According to rev-vdW-DF2, the reaction Ir(CH2CHCH2)* + O* → Ir* + CH2CH(CH2)O* on Ir(211) (remark: the saddle is only one stage's, and another may be higher; DFT didn't follow the whole path) has a Ir-C distance in the transition state (breaking bond) of 2.10 Å, a C-O distance in the transition state (forming bond) of 2.04 Å, a magnitude of the transition state's imaginary frequency (rigid slab) of 403 cm-1, a net Bader charge on the adsorbate in the transition state of -0.63 e and a zero-point correction to the forward barrier of -0.04 eV.